Simulation summary

| Crystal | System | Method | Remark | Lower bound of the common logarithm of the ratio of the uptake rate on Mo(110) to that on clean Al₂O₃ at 150 °C | Lower bound of the common logarithm of the ratio of the uptake rate on Mo(110) to that on clean Al₂O₃ at 250 °C | Upper limit of log10 of the precursor uptake rate on Mo(110) divided by that on the bare Al₂O₃ surface at 150 °C | Upper limit of log10 of the precursor uptake rate on Mo(110) divided by that on the bare Al₂O₃ surface at 250 °C |
|---|---|---|---|---|---|---|---|
| Mo(110) versus a-Al₂O₃, both bare | initial uptake of bis(ethylbenzene)molybdenum with no inhibitor, precursor at 10 Pa | transition-state theory on r2SCAN+rVV10 (no better than guessing on published processes) | this method missed its lab check on sticking probabilities; first steps on ideal surfaces, not a film's selectivity; one patch of a glass that a learned potential made; the limits are for a further step that takes 1 s or no time; this approach missed its lab check on selectivity; uptake on Mo(110) may be too high; uptake on bare Al2O3 is rough | 0.0 | 0.0 | 5.5 | 6.0 |